## ZrTiTa2Mo6 (Amm2)
SCAN+rVV10 results
remark: doubtful: it includes the strain energy of another functional's geometry
energy relative to the composition-weighted average of TiTaMo3 and ZrTaMo3 in their Fmm2 forms: 4.542 meV per atom